DFT results

Task: estimate the r2SCAN result for a neutral vacant As site (Va_{As}) in MgRuAs [Pnma, orthorhombic] (supercell of 24 atoms).
Answer: average nearest-neighbor outward relaxation at the defect site -0.196 Å and maximum atomic displacement in the host lattice 1.707 Å